Q³ α-cristobalite SiO2(101) surface (4.9 SiOH nm⁻²), band of the O-H stretch of hydrogen-bonded OH bonded to Si (the higher in wavenumber of 2 such; one mode per cell) at the reacting site after the step Hf-O-H* + GaMe3 → Hf-O-GaMe2* + CH4 (earlier: HfCl4 binds at O-H and loses Cl as HCl, then H2O replaces the grafted group's Cl with OH, releasing HCl (three times)), 1.6 nm² supercell by rev-vdW-DF2 (remark: such values missed their lab check in r2SCAN+rVV10; the product may have lower forms) → ω_harm 3292 cm-1